Calculated properties

CaLaMg2 (space group P4/mmm) | r²SCAN | σ_abs/V for a small spherical nanoparticle in water at λ = 400–700 nm: 24 μm²/μm³ | σ_abs/V for a small spherical nanoparticle in water at λ = 700–1350 nm: 6.2 μm²/μm³